Simulation summary

La2Cu3Ge [Pmm2] | OFR2 | formation energy per atom: -0.42 eV atom⁻¹
Al3Co2Ir [P4/mmm, no. 123] | TPSS (remark: doubtful: it includes the strain energy of another functional's geometry) | formation energy per atom: -0.73 eV atom⁻¹
Hf3ZrS2 [P-3m1] | r2SCAN | formation energy per atom: -1.18 eV atom⁻¹
MgSnTe [F-43m, no. 216] | HSE06 (remark: doubtful: it includes the strain energy of another functional's geometry) | formation energy per atom: 0.14 eV atom⁻¹
NbV2 [Fd-3m, no. 227] | SevenNet-l3i5 (machine-learned potential) | formation energy per atom: -0.04 eV atom⁻¹
BiGeTe2 [R-3m] | SCAN | formation energy per atom: 0.01 eV atom⁻¹
ZrPtZn [P-62m] | r2SCAN | formation energy per atom: -0.90 eV atom⁻¹
AlHf2Ta [P4/mmm, no. 123] | SCAN+rVV10 | formation energy per atom: -0.19 eV atom⁻¹
B19′ PdTi | PBEsol | formation energy per atom: -0.57 eV atom⁻¹
In5N4P [R3m, no. 160] | r2SCAN | formation energy per atom: -0.03 eV atom⁻¹
C2Hf3N [P-3m1, no. 164] | PBEsol (remark: doubtful: two programs disagree under PBEsol) | formation energy per atom: -1.35 eV atom⁻¹
Cd2SnSiP4 [I-4] | TM (remark: doubtful: it includes the strain energy of another functional's geometry) | formation energy per atom: -0.10 eV atom⁻¹
CaH6LaNa [P3, no. 143] | PBEsol | formation energy per atom: -0.52 eV atom⁻¹
RbVN2 [I-42d] | LDA (remark: doubtful: it includes the strain energy of another functional's geometry) | formation energy per atom: -1.05 eV atom⁻¹
BaLaPt4 [F-43m] | MS-B86bl | formation energy per atom: -0.89 eV atom⁻¹
N2TaY [R-3m, no. 166] | HSE06 | formation energy per atom: -1.45 eV atom⁻¹